{"compound": "Li2Ba2SbBi", "space_group": "P-6m2", "system": "[0001]–[11-20] shear strain: +4.5%", "method": "HSE", "remark": "doubtful", "effective mass of electrons [m_e]": 0.35}
{"compound": "Co5Al4Si", "space_group": "P4/mmm", "method": "r²SCAN", "ΔEf [eV atom⁻¹]": -0.5}
{"compound": "MoCl6 (molybdenum chloride)", "space_group": "P-31m", "system": "under 2 GPa pressure", "method": "HSE06+D3", "remark": "doubtful", "hole conductivity effective mass (directional harmonic mean) [m_e]": 0.758}
{"compound": "TaAlGe (tantalum aluminum germanide)", "space_group": "I4mm", "method": "MS-B86bl", "ΔEf [eV atom⁻¹]": -0.1}
{"compound": "CaBi2TiO6 (calcium bismuth titanium oxide)", "space_group": "P-6m2", "method": "SevenNet-l3i5 (machine-learned potential)", "V/N [Å3/atom]": 15}
{"compound": "Zn2Sn2GeO8", "space_group": "C2/m", "method": "GGA-PBEsol", "remark": "doubtful", "hole conductivity effective mass (directional harmonic mean) [m_e]": 3.744}
{"compound": "Zr3Se2Te4", "space_group": "P-3m1", "system": "(0001) in-plane biaxial strain of -2.25%", "method": "r2SCAN+rVV10", "remark": "doubtful", "E(ε) − E(0) [meV per atom]": 9.047}
{"compound": "SnHg2Zn3Te6 (tin mercury zinc telluride)", "space_group": "C2", "method": "HSE", "DOS within ~0.4 eV of EF [states/eV per atom]": 0.184}